ordered MgS0.5Te0.5 [R-3m, rhombohedral] by PBEsol on HSE06 bands + spin-orbit coupling -> electron mobility (directional average, 300 K) 164.4 cm² V⁻¹ s⁻¹, electron mobility perpendicular to the c axis at room temperature 168.2 cm² V⁻¹ s⁻¹, mobility of electrons parallel to the c axis at room temperature 156.8 cm² V⁻¹ s⁻¹, 300 K hole mobility μp, avg. over crystal directions 68.75 cm² V⁻¹ s⁻¹, in-plane (ab) hole mobility at room temperature 99.54 cm² V⁻¹ s⁻¹, μh along c at room temperature 7.175 cm² V⁻¹ s⁻¹
B11 TiAu [P4/nmm, tetragonal] by PET-OMAD-S (machine-learned potential) -> incompressibility 150 GPa
CsPbIrH6 [P3m1, trigonal] by DFT-LDA -> lowest optical-branch frequency at the BZ center (negative for an imaginary mode) 43.55 1/cm, orientationally averaged electronic relative permittivity εr,∞ 5.693, zero-frequency electronic refractive index (directional average) 2.386, birefringence (ne − no) -0.494
TaMoN [P4/nmm, tetragonal] by PET-OMAD-S (machine-learned potential) -> heat of formation -0.9 eV/atom